Formula & Symmetry & System & Theory & Result \\
\hline
Hf$_{2}$ZnIn & P4/mmm & - & DFT-r2SCAN & computed E$_{g}$ 0.0 eV \\
Ni$_{3}$Sn & Pmmn & (001) face, 13.5 Å film & DFT-r2SCAN & nearest-neighbor distance averaged over all atoms 2.510 angstrom; z$_{max}$ − z$_{min}$ of the slab's atomic positions 12.06 angstrom; shortest interatomic distance d$_{min}$ 2.398 angstrom \\
Sr3Ir2Ga4 & C2/m & La substituting for Sr (15-fold site), 1 in 12 & DFT-r2SCAN & near-Fermi-level density of states (DOS, window half-width ≈ 0.4 eV) 0.555 states/eV per atom \\
MoSSe & Pmma & isolated sheet, 1 layer & HSE06+BSE & binding energy of the lowest Q = 0 exciton 0.518 eV; spectral position of the lowest-energy bright exciton 1.608 eV \\